| crystal | symmetry | method | ΔE_f [eV per atom] |
|---|---|---|---|
| F5 H6 Mg1 N3 Sr1 Zn2 | P1, No. 1 | DFT-r2SCAN | -1.64 |